Computed values

r2SCAN with HSE06 band edges run on polar orthorhombic hafnium dioxide (Pca2_1, orthorhombic), N in an interstitial position (N_i) (remark: a lower state may be missing; such peaks were too low in GaN) finished: luminescence band maximum for radiative capture of an electron by the defect with charge 0 = 2.13 eV
GGA-PBEsol run on platinum (Pt) (Fm-3m, cubic), freestanding (110) thin film (t = 0.42 nm), 3-layer slab at 300 K, current in the [1-10] direction, from site projections within atomic spheres finished: fraction of the ballistic conductance carried by layer 1 from the top = 30.1 %, fraction of the ballistic conductance carried by layer 2 from the top = 39.8 %
HSE06 on r2SCAN geometries run on amorphous multicomponent oxide with In, Ga and Zn cations in a mole ratio of 3:1:2, O atom (bonded to 2 In and 1 Ga; 2.95 Å from the defect) at an O vacancy holding one H (charge -1; as H on metal; the missing O was bonded to 4 In; nearest metals In at 1.9 Å, In at 2.0 Å, In at 2.3 Å, In at 2.3 Å and Ga at 3.5 Å) (remark: such values missed their lab check; a learned potential made the glass; metals trap two of the electrons, and in HSE06 such forms are almost never as stable as charge +1) finished: ¹⁷O quadrupole coupling C_Q (eQV_zz/h) = 5.11 MHz
HSE06 ΔSCF on r2SCAN+rVV10 geometries run on OH-terminated m-ZrO2(-111) (4.5 bridging OH nm⁻²), surface Zr atom (bonded to 6 O, and to F of the adsorbate; 1.5 Å below the adsorbate-free surface's top heavy atom) beside reacted XeF2 (split into Xe (with no bond to the surface) and 2 × F (on Zr)), at a coverage of 0.75/nm² (remark: its lab check passed, but had no case like this; its calibration, in a metal, may not carry over; other products may be lower; less sure for a transition metal in a compound) finished: Zr 3d5/2 binding energy (referenced to the vacuum level of the adsorbate-free surface, calibrated to one measured line) = 186.00 eV